Calculated properties

* Pt3HfS3Te5, sheet: DFT (PBE) (remark: doubtful) work function φ 4.2 eV
* Sn2Si3C2Ge3(010) surface (#8), 7.5 Å thick layer: DFT-LDA work function φ 4.6 eV
* SrMgScCd, (110) film, about 8 Å thick: MS2 work function φ 3.2 eV
* TiSnS4 (titanium tin sulfide) (#10), sheet, 1L: PBE+D3(BJ) (remark: doubtful) work function φ 6.3 eV
* TaTiRu2 (P4/mmm), (110) surface, 4.3 Å film: DFT (PBE) work function φ 4.4 eV
* LiGeSi(11-20) surface (#160), 9.7 Å thick layer: r2SCAN+D3(BJ)-ATM work function φ 4.4 eV
* MoReS4 (Pmma), sheet, 2 layers: PBE+D3(BJ) work function φ 4.4 eV
* Ag2Cu2Al (R3m), (11-20) surface, 4.2 Å film: DFT (PBE) work function φ 4.4 eV